First-principles data

When SrMgIn8 intermetallic (P4/m) is calculated with r²SCAN, for the best-conducting or the mean polarisation, the energy of the lowest plasmon for the best-conducting or the mean polarisation is 11.11 eV.

When ordered PdIn0.5Al0.5 (P4/mmm) is calculated with r²SCAN, for the best-conducting or the mean polarisation, the energy of the lowest plasmon for the best-conducting or the mean polarisation is 14.59 eV.

When SrCuSi (P63/mmc) is calculated with r²SCAN, for the best-conducting or the mean polarisation, the energy of the lowest plasmon for the best-conducting or the mean polarisation is 3.16 eV.

When ordered Hf0.5Zr0.5N (R-3m) (wavelength: 633, thickness: 10) is calculated with PBEsol, for the best-conducting or the mean polarisation, the energy of the lowest plasmon for the best-conducting or the mean polarisation is 3.19 eV.

We ran r²SCAN, for the best-conducting or the mean polarisation on CaGeAs (Cmcm) and found that its energy of the lowest plasmon for the best-conducting or the mean polarisation is 14.26 eV.

We ran r²SCAN+rVV10, for the best-conducting or the mean polarisation on potassium tantalum telluride (KTaTe3) (P6_3/mmc) and found that its energy of the lowest plasmon for the best-conducting or the mean polarisation is 15.35 eV.

When hafnium tungsten boride (HfWB4) (Immm) (wavelength: 633, thickness: 10) is calculated with PBEsol, for the best-conducting or the mean polarisation (remark: above a zero of ε1 at 3.63 eV that is too damped to count), the energy of the lowest plasmon for the best-conducting or the mean polarisation is 23.03 eV.

When zirconium ruthenium silicide (ZrRuSi) (P-62m) (wavelength: 633, thickness: 10) is calculated with r²SCAN, for the best-conducting or the mean polarisation (remark: above a zero of ε1 at 1.47 eV that is too damped to count), the energy of the lowest plasmon for the best-conducting or the mean polarisation is 20.11 eV.

We ran r²SCAN, for the best-conducting or the mean polarisation on Y2PtAs2 (P63mc) and found that its energy of the lowest plasmon for the best-conducting or the mean polarisation is 16.39 eV.

We ran r²SCAN, for the best-conducting or the mean polarisation on YPt2 (Fd-3m) and found that its energy of the lowest plasmon for the best-conducting or the mean polarisation is 12.03 eV.

When Rh5CdZnIn37 intermetallic (P4) (wavelength: 633, thickness: 10) is calculated with r²SCAN, for the best-conducting or the mean polarisation, the energy of the lowest plasmon for the best-conducting or the mean polarisation is 12.58 eV.

We ran PBEsol, for the best-conducting or the mean polarisation on palladium telluride (PdTe5) (P-3m1) (wavelength: 532, thickness: 10) and found that its energy of the lowest plasmon for the best-conducting or the mean polarisation is 18.02 eV.

When AcMgBiAs (I4/mmm) is calculated with r²SCAN+rVV10, for the best-conducting or the mean polarisation (remark: above a zero of ε1 at 2.16 eV that is too damped to count), the energy of the lowest plasmon for the best-conducting or the mean polarisation is 12.64 eV.

When Sc2PtAu intermetallic (Fm-3m) is calculated with r²SCAN, for the best-conducting or the mean polarisation (remark: above a zero of ε1 at 2.37 eV that is too damped to count), the energy of the lowest plasmon for the best-conducting or the mean polarisation is 11.90 eV.

When strontium telluride (SrTe3) (Cmcm) is calculated with r²SCAN+rVV10, for the best-conducting or the mean polarisation, the energy of the lowest plasmon for the best-conducting or the mean polarisation is 3.64 eV.

We ran r²SCAN, for the best-conducting or the mean polarisation on pentamolybdenum trisilicide (P6_3/mcm) (remark: above a zero of ε1 at 1.60 eV that is too damped to count) and found that its energy of the lowest plasmon for the best-conducting or the mean polarisation is 23.40 eV.

We ran r²SCAN, for the best-conducting or the mean polarisation on Na6Li2Hg intermetallic (P4mm) and found that its energy of the lowest plasmon for the best-conducting or the mean polarisation is 6.67 eV.

When B20 nickel monosilicide is calculated with r²SCAN, for the best-conducting or the mean polarisation (remark: above a zero of ε1 at 0.72 eV that is too damped to count), the energy of the lowest plasmon for the best-conducting or the mean polarisation is 21.38 eV.

When Nb3Ga2 (P4/mbm) is calculated with r²SCAN+rVV10, for the best-conducting or the mean polarisation, the energy of the lowest plasmon for the best-conducting or the mean polarisation is 19.29 eV.

When CaIn2Sn intermetallic (I4/mmm) is calculated with r²SCAN, for the best-conducting or the mean polarisation, the energy of the lowest plasmon for the best-conducting or the mean polarisation is 11.96 eV.

We ran r²SCAN+rVV10, for the best-conducting or the mean polarisation on AsPdSe (P2_13) (remark: above a zero of ε1 at 1.11 eV that is too damped to count) and found that its energy of the lowest plasmon for the best-conducting or the mean polarisation is 20.02 eV.

When Ti2O3F (P4/mmm) (wavelength: 633, thickness: 10) is calculated with PBEsol, for the best-conducting or the mean polarisation, the energy of the lowest plasmon for the best-conducting or the mean polarisation is 2.04 eV.

We ran r²SCAN, for the best-conducting or the mean polarisation on CaOsB (P4/nmm) (wavelength: 1000, thickness: 10) (remark: above a zero of ε1 at 1.93 eV that is too damped to count) and found that its energy of the lowest plasmon for the best-conducting or the mean polarisation is 11.91 eV.

We ran r²SCAN+rVV10, for the best-conducting or the mean polarisation on Y2HS2 (P63/mmc) and found that its energy of the lowest plasmon for the best-conducting or the mean polarisation is 18.21 eV.

We ran r²SCAN, for the best-conducting or the mean polarisation on barium nickel telluride (BaNi2Te2) (I4/mmm) and found that its energy of the lowest plasmon for the best-conducting or the mean polarisation is 1.24 eV.

We ran r²SCAN, for the best-conducting or the mean polarisation on Ca2Tl3In intermetallic (P-3m1) and found that its energy of the lowest plasmon for the best-conducting or the mean polarisation is 10.43 eV.

When YNi4P2 (P42/mnm) is calculated with r²SCAN, for the best-conducting or the mean polarisation (remark: above a zero of ε1 at 2.48 eV that is too damped to count), the energy of the lowest plasmon for the best-conducting or the mean polarisation is 19.55 eV.

When SrGaAl intermetallic (P6_3/mmc) is calculated with r²SCAN, for the best-conducting or the mean polarisation (remark: above a zero of ε1 at 1.16 eV that is too damped to count), the energy of the lowest plasmon for the best-conducting or the mean polarisation is 11.60 eV.

When CaCd2 (Imma) is calculated with r²SCAN, for the best-conducting or the mean polarisation, the energy of the lowest plasmon for the best-conducting or the mean polarisation is 8.43 eV.

We ran r²SCAN, for the best-conducting or the mean polarisation on orthorhombic platinum monogermanide (remark: above a zero of ε1 at 1.42 eV that is too damped to count) and found that its energy of the lowest plasmon for the best-conducting or the mean polarisation is 19.15 eV.

We ran r²SCAN, for the best-conducting or the mean polarisation on sodium calcium rhodium silicide (Na2CaRhSi) (P4/nmm) and found that its energy of the lowest plasmon for the best-conducting or the mean polarisation is 6.19 eV.

We ran r²SCAN, for the best-conducting or the mean polarisation on 2H-niobium disulphide (P6_3/mmc) and found that its energy of the lowest plasmon for the best-conducting or the mean polarisation is 8.38 eV.